Simulation summary

Task: estimate the GGA-PBEsol result for CaInSbSe (R3m).
Answer: B0 37 GPa

Task: estimate the SevenNet-0 (machine-learned potential) result for Zn5MgTe6 (P3m1, trigonal).
Answer: B0 42 GPa

Task: estimate the r2SCAN meta-GGA result for GaIn4As5 (I-4, tetragonal).
Answer: B0 60 GPa

Task: estimate the PET-OMat-S (machine-learned potential) result for Dy4SiSe3 (I4/mmm, tetragonal).
Answer: B0 74 GPa